Simulation summary

* (101) PdAg4Zn5 surface (P4/mmm), 9.1 Å film: HSE06 (remark: doubtful: it includes the strain energy of another functional's geometry) specific surface energy 1.15 J/m2
* (100) PbSn2Te3 surface (Immm), 6.7 Å film: r2SCAN+rVV10+SOC (remark: doubtful: it includes the strain energy of another functional's geometry) specific surface energy 0.53 J/m2
* (100) MgZn2Se3 surface (I-4m2), 6.1 Å film: PBEsol+D3 (remark: doubtful: it includes the strain energy of another functional's geometry) specific surface energy 0.70 J/m2
* (010) Sc6NiGa5 surface (Cmmm), 6.9 Å film: HSE06 (remark: doubtful: it includes the strain energy of another functional's geometry) specific surface energy 1.23 J/m2
* (001) ScTe2 surface (Immm), 13.5 Å film: PBEsol specific surface energy 1.32 J/m2
* (11-20) In5P4As surface (R-3m), 5.8 Å film: PET-MAD-S 1.6 (machine-learned potential) specific surface energy 0.78 J/m2
* (010) Cd3S2Te surface (Fdd2), 19.2 Å film: PET-MAD-S 1.6 (machine-learned potential) specific surface energy 0.33 J/m2
* (10-10) NbIrIn surface (P-62m), 20.0 Å film: r2SCAN+D3(BJ)+SOC (remark: doubtful: it includes the strain energy of another functional's geometry) specific surface energy 2.50 J/m2
* (110) MgRhCuSn surface (F-43m), 11.1 Å film: LDA (remark: doubtful: it includes the strain energy of another functional's geometry) specific surface energy 1.15 J/m2
* Y3PSb2 (I4/mmm), (100) surface, 8.4 Å film: r2SCAN+SOC (remark: doubtful: it includes the strain energy of another functional's geometry) specific surface energy 1.13 J/m2
* CoVO4 (C2/m), (100) surface, 16.6 Å film: HSE06 specific surface energy 0.90 J/m2
* (100) BaRhPdSb2 surface (P4/nmm), 4.7 Å film: PBEsol specific surface energy 0.70 J/m2
* (100) CoCu surface (P4/nmm), 5.4 Å film: MACE-MPA-0 (machine-learned potential) specific surface energy 1.83 J/m2
* MgSnN2 (Pna21), (100) surface, 5.9 Å film: PBEsol specific surface energy 1.58 J/m2
* (10-10) MnNi3Zn2 surface (P-3m1), 7.0 Å film: MACE-MPA-0 (machine-learned potential) specific surface energy 1.77 J/m2
* (001) Y4PdNi surface (C2/c), 5.1 Å film: r2SCAN specific surface energy 0.97 J/m2
* (110) AgAlO2 surface (I-42d), 5.2 Å film: BLYP (remark: doubtful: it includes the strain energy of another functional's geometry) specific surface energy 1.07 J/m2
* (100) CuAl2-type Ta2Ni surface, 6.2 Å film: r2SCAN specific surface energy 3.04 J/m2
* (100) Nb2PdSi2 surface (P4/mbm), 12.8 Å film: rev-vdW-DF2 (remark: doubtful: it includes the strain energy of another functional's geometry) specific surface energy 2.58 J/m2
* (100) Zr2Ti2BiSb surface (I4mm), 4.0 Å film: PBEsol specific surface energy 1.67 J/m2
* (100) LaCuIrGe2 surface (I-4m2), 8.3 Å film: rev-vdW-DF2 (remark: doubtful: it includes the strain energy of another functional's geometry) specific surface energy 1.27 J/m2
* Ti3MoCo2Si3 (Amm2), (010) surface, 16.1 Å film: r2SCAN specific surface energy 2.74 J/m2
* (11-20) Ba3Sr surface (P-6m2), 4.3 Å film: HSE06 (remark: doubtful: it includes the strain energy of another functional's geometry) specific surface energy 0.33 J/m2
* Pb3Sn2S5 (C2/m), (100) surface, 10.6 Å film: HSE06 specific surface energy 0.37 J/m2
* (10-10) Mg3RhAg2 surface (P-3m1), 11.8 Å film: MACE-MPA-0 (machine-learned potential) specific surface energy 1.09 J/m2
* (100) Ag4Zn5 surface (I4/mmm), 16.5 Å film: LDA (remark: doubtful: it includes the strain energy of another functional's geometry) specific surface energy 1.71 J/m2
* (001) Ti2Nb surface (I4/mmm), 4.4 Å film: HISS (remark: doubtful: it includes the strain energy of another functional's geometry) specific surface energy 1.75 J/m2
* (10-10) Sc3AsS2 surface (P-3m1), 9.6 Å film: r2SCAN+SOC specific surface energy 1.29 J/m2
* (11-20) ScMoC2 surface (P6_3/mmc), 4.7 Å film: PET-MAD-S 1.6 (machine-learned potential) specific surface energy 2.99 J/m2
* (10-10) CaAg2In surface (P6_3/mmc), 8.2 Å film: PBEsol specific surface energy 1.04 J/m2
* (100) LaBS3 surface (P2_1/m), 20.1 Å film: PBEsol specific surface energy 0.26 J/m2
* (100) TaNb2Mo5 surface (I4/mmm), 4.5 Å film: rMS-RPBEl (remark: doubtful: it includes the strain energy of another functional's geometry) specific surface energy 2.80 J/m2